{"compound": "SrAgSi", "space_group": "P63/mmc, hexagonal", "system": "strontium-site barium (BaSr), 1 out of 8", "method": "optB88-vdW", "density of states within about 0.4 eV of the Fermi energy [states/eV per atom]": 0.672}
{"compound": "ordered In0.5Ga0.5Sb", "space_group": "Pmc21, orthorhombic", "system": "(1 1 0) surface plane, slab thickness = 7.7 Å", "method": "SCAN+rVV10", "conduction band minimum below the vacuum level [eV]": 4.02}
{"compound": "RbRuF6", "space_group": "R-3m", "system": "(11-20) surface, 7.8 Å film", "method": "HSE06", "calculated energy gap [eV]": 3.83}
{"compound": "Ga4Al3N7", "space_group": "R3m, rhombohedral", "system": "nitrogen-site carbon (CN) (site 7 of 7), doped with 14.3% carbon", "method": "HSE06", "calculated E_LUMO − E_HOMO [eV]": 0.000}
{"compound": "TiPdZnAl", "space_group": "F-43m, cubic", "system": "neutral titanium-on-palladium antisite (TiPd), relative to the pure elements, supercell of 32 atoms", "method": "HSE06", "remark": "doubtful: it includes the strain energy of another functional's geometry", "defect formation energy [eV]": 1.26}
{"compound": "Zr6SnGeSi2", "space_group": "Amm2, orthorhombic", "method": "MACE-MPA-0 (machine-learned potential)", "bulk modulus [GPa]": 118}
{"compound": "BaSr3Sb4O14", "space_group": "Amm2, orthorhombic", "method": "PBEsol", "remark": "doubtful: the cell and its end members may not have kept one structure", "energy relative to the composition-weighted average of Sr2Sb2O7 and Ba2Sb2O7 in their Cmcm forms [meV per atom]": 4.923}
{"compound": "FeCuO3", "space_group": "R-3, rhombohedral", "method": "PBEsol", "remark": "not the ground state; doubtful: the moment doesn't fit the electron count, so bands are partly filled on this k-mesh", "calculated E_LUMO − E_HOMO [eV]": 0.000}
{"compound": "LaMn2Al2C", "space_group": "P4/mmm, tetragonal", "system": "neutral carbon-on-aluminum antisite (CAl), 24-atom host supercell", "method": "PBEsol", "density of states within about 0.4 eV of the Fermi energy [states/eV per atom]": 0.611, "spin polarisation of the electronic states near the Fermi level [%]": -17.72, "total spin moment m_s of the cell [μ_B]": 4.736, "largest on-site spin moment [μ_B]": 0.860}
{"compound": "ScAsS4", "space_group": "P-1, triclinic", "method": "r2SCAN+D3(BJ)", "E_f [eV atom⁻¹]": -0.97}
{"compound": "MgPb2SSe2", "space_group": "P3m1, trigonal", "method": "r2SCAN", "lattice constant a [Å]": 4.126, "c [Å]": 10.37}
{"compound": "Ge4SeTe2S", "space_group": "Cm", "method": "HSE06", "remark": "doubtful", "threshold energy for strong absorption (10 per micrometer) [eV]": 1.071, "optical reflectivity at a wavelength of 589 nm [%]": 67.72, "optical constant n at 589 nm": 5.832, "extinction coefficient at 589 nm": 5.059, "optical constant n at 193 nm": 1.340, "extinction coefficient at 193 nm": 2.315}
{"compound": "SrMg3SnN4", "space_group": "Cm, monoclinic", "system": "neutral nitrogen vacancy (VN) (site 4 of 4), 27-atom host supercell", "method": "MS0", "total spin moment m_s of the cell [μ_B]": 1, "largest on-site spin moment [μ_B]": 0.062}
{"compound": "cubic perovskite BaNbO3", "system": "niobium-site aluminum (AlNb), 1 out of 7", "method": "PET-MAD-S 1.6 (machine-learned potential)", "energy of substitution [eV]": -0.78}
{"compound": "Ba2Bi2O2Te3", "space_group": "C2/m, monoclinic", "system": "neutral tellurium interstitial (Te_i), relative to the pure elements, supercell of 27 atoms", "method": "rMS-RPBEl", "remark": "doubtful: it includes the strain energy of another functional's geometry", "defect formation energy [eV]": 2.11}
{"compound": "Cs2Rb2OBr2", "space_group": "I4/mmm, tetragonal", "system": "neutral interstitial copper (Cu_i), relative to the pure elements, supercell of 35 atoms", "method": "HSE06", "remark": "doubtful: it includes the strain energy of another functional's geometry", "defect formation energy [eV]": 2.46}